An O atom (bonded to 2 Ga and 1 Zn; 3.45 Å from the defect) at interstitial H (charge +1; as a hydroxyl; nearest metals Ga at 2.3 Å, Ga at 2.4 Å, Ga at 2.6 Å, Zn at 2.6 Å and Zn at 3.0 Å) in amorphous oxide of Ga and Zn in the atomic ratio 2:1 was studied in r²SCAN (remark: not checked against measurements; a learned potential made the glass; without the cell's charged background, about 0.2 eV higher per unit of positive charge; with the core hole its sign may differ), where its initial-state O 1s core-level binding energy shift relative to the O average in the defect-free film equals 0.29 eV and its initial-state contribution to the O 1s binding energy shift, referenced to the same atom with no defect present equals 0.12 eV.

Within r²SCAN, an O atom (bonded to 3 Ga and 1 Zn; 3.04 Å from the defect) at an O vacancy (charge 0; the missing O was bonded to 2 Ga and 1 Zn; nearest metals Ga at 1.5 Å, Ga at 1.6 Å, Zn at 2.2 Å, Zn at 3.6 Å and Zn at 3.6 Å) in amorphous indium gallium zinc oxide with an atomic ratio of In:Ga:Zn = 1:4:1 (remark: not checked against measurements; a learned potential made the glass; with the core hole its sign may differ) is found to have an initial-state O 1s core-level binding energy shift relative to the O average in the defect-free film of -0.26 eV and an initial-state contribution to the O 1s binding energy shift, referenced to the same atom with no defect present of -0.13 eV.